{"formula": "Ba2CaCu2Si2", "sg": "R-3m", "xc": "rev-vdW-DF2", "crystallographic density D_x [g/cm^3]": 4.20, "ΔE vs. competing phases [meV/atom]": 26, "density of states at the Fermi energy [per eV per atom]": 0.64}
{"formula": "Sc2GaAlTe6", "sg": "Pmn21", "xc": "r²SCAN", "crystallographic density D_x [g/cm^3]": 4.83, "ΔE vs. competing phases [meV/atom]": -11, "E_coh per atom [eV atom⁻¹]": 3.79}
{"formula": "orthorhombic LaNiAl", "sg": "Pnma, no. 62", "xc": "r²SCAN", "crystallographic density D_x [g/cm^3]": 6.24, "ΔE vs. competing phases [meV/atom]": 29, "E_coh per atom [eV atom⁻¹]": 4.56, "density of states at the Fermi energy [per eV per atom]": 0.30}
{"formula": "pyrite-type Ir3Te8", "sg": "R-3, no. 148", "xc": "r²SCAN", "crystallographic density D_x [g/cm^3]": 9.66, "ΔE vs. competing phases [meV/atom]": 26, "E_coh per atom [eV atom⁻¹]": 3.88, "density of states at the Fermi energy [per eV per atom]": 0.29}
{"formula": "cubic ScCoRuSi", "sg": "F-43m, no. 216", "xc": "r²SCAN", "crystallographic density D_x [g/cm^3]": 7.37, "ΔE vs. competing phases [meV/atom]": 99, "E_coh per atom [eV atom⁻¹]": 5.56, "density of states at the Fermi energy [per eV per atom]": 0.06}
{"formula": "NaLi2Sc5Co4", "sg": "P4/mmm", "xc": "r²SCAN", "crystallographic density D_x [g/cm^3]": 3.65, "ΔE vs. competing phases [meV/atom]": 14, "E_coh per atom [eV atom⁻¹]": 3.79, "density of states at the Fermi energy [per eV per atom]": 0.41}
{"formula": "hexagonal AgF3", "sg": "P6122, no. 178", "xc": "r²SCAN", "crystallographic density D_x [g/cm^3]": 4.85, "ΔE vs. competing phases [meV/atom]": -32, "E_coh per atom [eV atom⁻¹]": 2.53}
{"formula": "tetragonal Ni2Sn", "sg": "P4/nmm, no. 129", "xc": "r²SCAN", "crystallographic density D_x [g/cm^3]": 9.20, "density of states at the Fermi energy [per eV per atom]": 0.47}
{"formula": "orthorhombic PbY2S4", "sg": "Cmcm, no. 63", "xc": "r²SCAN", "crystallographic density D_x [g/cm^3]": 4.89, "ΔE vs. competing phases [meV/atom]": 3, "E_coh per atom [eV atom⁻¹]": 5.17, "experimental value": "PbY2S4 (orthorhombic, Cmc21): density 4.9719 g/cm³ (calculated from X-ray cell)"}
{"formula": "cubic Zn3Sn5Ge2P6", "sg": "I-43m, no. 217", "xc": "r²SCAN", "crystallographic density D_x [g/cm^3]": 4.83, "ΔE vs. competing phases [meV/atom]": 37, "E_coh per atom [eV atom⁻¹]": 3.23}
{"formula": "inverse spinel CuGa2O4", "sg": "Imma, no. 74", "xc": "r²SCAN+U+rVV10", "crystallographic density D_x [g/cm^3]": 6.26, "ΔE vs. competing phases [meV/atom]": 12, "experimental value": "CuGa2O4 (spinel, Fd-3m): density 6.17 g/cm³ (X-ray density)"}
{"formula": "trigonal Ta7Tl2C6", "sg": "P-3m1, no. 164", "xc": "r²SCAN", "crystallographic density D_x [g/cm^3]": 14.49, "ΔE vs. competing phases [meV/atom]": 105, "E_coh per atom [eV atom⁻¹]": 7.55, "density of states at the Fermi energy [per eV per atom]": 0.27}
{"formula": "orthorhombic Ti2MnFe2Si", "sg": "Cmcm, no. 63", "xc": "r²SCAN", "crystallographic density D_x [g/cm^3]": 6.16, "E_coh per atom [eV atom⁻¹]": 4.89, "density of states at the Fermi energy [per eV per atom]": 0.514}
{"formula": "tetragonal BaSi2S5", "sg": "I-42m, no. 121", "xc": "r²SCAN", "crystallographic density D_x [g/cm^3]": 2.30, "ΔE vs. competing phases [meV/atom]": 81, "E_coh per atom [eV atom⁻¹]": 4.47}
{"formula": "trigonal CdAs2O6", "sg": "P-31m, no. 162", "xc": "r²SCAN+rVV10", "crystallographic density D_x [g/cm^3]": 6.03, "ΔE vs. competing phases [meV/atom]": -80, "E_coh per atom [eV atom⁻¹]": 4.20}
{"formula": "tetragonal CaCu16Be7SnSi7Te32", "sg": "P-42m, no. 111", "xc": "HSEsol", "crystallographic density D_x [g/cm^3]": 5.67, "ΔE vs. competing phases [meV/atom]": 44}